Simulation summary

A Fe substitutional on vanadium (Fe_V) (next to 3 Ge and 7 Si) in Ge3Mo2Si5V2 (Amm2, no. 38) (sublattice concentration 1/6) was studied in MS-PBEl, where its D(E) averaged from about 0.4 eV below to about 0.4 eV above E_F equals 0.315 states/eV per atom. Within HSE06 hybrid DFT, an Ag substitutional on Pd (AgPd) in BPd2 (Pnnm, no. 58) (sublattice concentration 1/16) is found to have a D(E) averaged from about 0.4 eV below to about 0.4 eV above E_F of 0.212 states/eV per atom. Te substituting for S in Ag2CuSbS4 (I-42m) (1 in 16) was studied in r2SCAN meta-GGA, where its D(E) averaged from about 0.4 eV below to about 0.4 eV above E_F equals 0.162 states/eV per atom. Within WC, a neutral C vacancy (Vac_C) in CGeV2 (R3m, no. 160) (28-atom supercell) is found to have a D(E) averaged from about 0.4 eV below to about 0.4 eV above E_F of 0.645 states/eV per atom. Within BEEF-vdW, Ge2Sc7Te2 (Imm2, no. 44) is found to have a D(E) averaged from about 0.4 eV below to about 0.4 eV above E_F of 1.031 states/eV per atom. Within EV93, a neutral Ag-on-Al antisite in AgAl (P-3) (36-atom cell) is found to have a D(E) averaged from about 0.4 eV below to about 0.4 eV above E_F of 0.240 states/eV per atom. Al2CoCu2PtTa2 (P-4m2, no. 115) was studied in r2SCAN meta-GGA, where its D(E) averaged from about 0.4 eV below to about 0.4 eV above E_F equals 0.341 states/eV per atom. Within HSE03, a neutral Nb vacancy (VNb) (site 2 of 2) in MoNb3W4 (P4/mmm, no. 123) (32-atom supercell) is found to have a D(E) averaged from about 0.4 eV below to about 0.4 eV above E_F of 0.546 states/eV per atom.